First-principles data

Sb_3 on TiN(111):NH, with NH in all sites of the next N layer (most stable three-dimensional or standing geometry) was studied in r2SCAN+rVV10 (remark: an idealized termination), where its shortest distance to a surface N atom equals 2.21 Å, its sum of the Bader charges of the cluster atoms equals 0.09 e, its cluster net spin magnetic moment from Hirshfeld analysis equals 0.6 μB and its cluster adhesion energy referenced to the unrelaxed gas-phase cluster in its supported shape (positive means bound) equals 0.97 eV.